Simulation summary

MACE-MPA-0 (machine-learned potential) predicts that a neutral H interstitial in IrO2 (space group P42/mnm) (24-atom cell, Ir-rich) has a formation energy of -0.22 eV.
RPBE predicts that a neutral H interstitial (H(i)) in aluminum nitride (AlN) (36-atom supercell, N-rich conditions) (remark: doubtful: it includes the strain energy of another functional's geometry) has a formation energy of 2.88 eV.
DFT (LDA) predicts that a neutral Si antisite on the Ge site (SiGe) (site 3 of 4) in SiGe (space group Pm) (32-atom supercell, Ge-rich conditions) (remark: doubtful: it includes the strain energy of another functional's geometry) has a formation energy of -0.01 eV.
DFT-PBEsol gives a neutral Mg vacancy in MgPt2In3 (space group R3m) (24-atom cell, from the pure elements) (remark: doubtful: it includes the strain energy of another functional's geometry) a formation energy of 2.42 eV.